bare amorphous Al2O3, surface Al atom (bonded to 4 O, and to Cl of the adsorbate; 1.0 Å below the adsorbate-free surface's top heavy atom) beside reacted TiCl4 (split into Cl3Ti (on Al and O) and Cl (on Al)), coverage 0.90 per nm² by r2SCAN+rVV10 (remark: one small patch, and a learned potential made the glass; other products may be lower) -> shortest bond length Al-O 1.80 Å, longest bond length Al-O 1.92 Å, bond length Al-Cl (to the adsorbate) 2.22 Å